Computed values

gaseous CrO2Cl | ωB97M-V//ωB97X-D3(BJ) | ground-state spin multiplicity (2S+1): 2
gaseous TiCpH2⁻, anion of: (cyclopentadienyl)dihydridotitanium | ωB97M-V//ωB97X-D3(BJ) | multiplicity of the electronic ground state: 3
gaseous TiHF, name: fluorohydridotitanium | ωB97M-V//ωB97X-D3(BJ) | multiplicity of the electronic ground state: 3
gaseous [AgCl]2 | ωB97M-V//PBE0-D3(BJ) | ground-state spin multiplicity (2S+1): 1
gaseous Ca(allyl)⁻, anion of: (allyl)calcium | ωB97M-V//ωB97X-D3(BJ) | multiplicity of the electronic ground state: 1
gaseous GeCl2(NMe2)⁺, cation of: dichloro(dimethylamido)germanium | ωB97M-V//ωB97X-D3(BJ) | multiplicity of the electronic ground state: 1
gaseous Ru(MeCp), name: (methylcyclopentadienyl)ruthenium | ωB97M-V//ωB97X-D3(BJ) | multiplicity of the electronic ground state: 2
gaseous NbF2, name: niobium difluoride | ωB97M-V//ωB97X-D3(BJ) | multiplicity of the electronic ground state: 4
gaseous NiCl | ωB97M-V//ωB97X-D3(BJ) | ground-state spin multiplicity (2S+1): 2
gaseous InCl(OH2), name: aquachloroindium | ωB97M-V//ωB97X-D3(BJ) | multiplicity of the electronic ground state: 1
gaseous Ta(NtBu)(NEtMe)2⁺, rearranged, cation of: (tert-butylimido)bis(ethylmethylamido)tantalum | ωB97M-V//ωB97X-D3(BJ) | multiplicity of the electronic ground state: 1
gaseous Zr(NH2)⁻, anion of: amidozirconium | ωB97M-V//ωB97X-D3(BJ) | multiplicity of the electronic ground state: 3
gaseous TaOCl, name: chlorooxotantalum | ωB97M-V//ωB97X-D3(BJ) (remark: a ground state's spin is unsure; spin-contaminated; lacks the spin-orbit correction) | multiplicity of the electronic ground state: 1
gaseous ZrCpMe, name: (cyclopentadienyl)(methyl)zirconium | ωB97M-V//ωB97X-D3(BJ) | multiplicity of the electronic ground state: 3
gaseous FeS⁺, cation of: iron monosulfide | ωB97M-V//ωB97X-D3(BJ) (remark: a ground state's spin is unsure) | multiplicity of the electronic ground state: 6
gaseous FeMe⁺, cation of: methyliron | ωB97M-V//ωB97X-D3(BJ) | multiplicity of the electronic ground state: 5
gaseous GeBrI, name: bromoiodogermylene | ωB97M-V//ωB97X-D3(BJ) | multiplicity of the electronic ground state: 1
gaseous WH3, name: tungsten trihydride | ωB97M-V//ωB97X-D3(BJ) | multiplicity of the electronic ground state: 4
gaseous WF3Cl2⁻, anion of: dichlorotrifluorotungsten | ωB97M-V//ωB97X-D3(BJ) | multiplicity of the electronic ground state: 3
gaseous RuCl(CO)4⁺, cation of: tetracarbonylchlororuthenium | ωB97M-V//ωB97X-D3(BJ) | multiplicity of the electronic ground state: 1
gaseous AgS, name: silver monosulfide | ωB97M-V//ωB97X-D3(BJ) | multiplicity of the electronic ground state: 2
gaseous TiEt | ωB97M-V//PBE0-D3(BJ) (remark: a ground state's spin is unsure) | ground-state spin multiplicity (2S+1): 4
gaseous RhBr4⁺, cation of: rhodium tetrabromide | ωB97M-V//ωB97X-D3(BJ) | multiplicity of the electronic ground state: 1
gaseous SeF⁺, cation of: selenium monofluoride | ωB97M-V//ωB97X-D3(BJ) | multiplicity of the electronic ground state: 3